1. SnN₂F₄ [No. 2]: r²SCAN+rVV10 shifted to the HSE06 gap long-wavelength index of refraction 1.44, ε_inf 2.09, real part of the complex refractive index at 589 nm 1.45, optical birefringence (λ → ∞) 0.124, birefringence at 589 nm 0.129, Abbe no. 70